## hexagonal CdH2O2, -0.5% uniaxial strain along [0001]
PBE+D3(BJ) results
energy relative to the unstrained cell: 0.102 meV/atom
uniaxial stress, positive in tension: -0.245 GPa

## barium strontium zirconium oxide BaSrZr2O6 (Pmm2), -3% uniaxial strain along [001]
MACE-MPA-0 (machine-learned potential) results
energy relative to the unstrained cell: 10.28 meV/atom
uniaxial stress, positive in tension: -7.680 GPa

## chalcopyrite silver indium selenide, +2% biaxial strain in the (001) plane, other dimensions held
PET-OMat-S (machine-learned potential) results
energy relative to the unstrained cell: 6.486 meV/atom
mean in-plane stress, positive in tension: 1.715 GPa

## strontium calcium fluoride SrCa2F6 (I4/mmm), -1.5% uniaxial strain along [100]
PET-OMAD-S (machine-learned potential) results
energy relative to the unstrained cell: 0.943 meV/atom
uniaxial stress, positive in tension: -1.447 GPa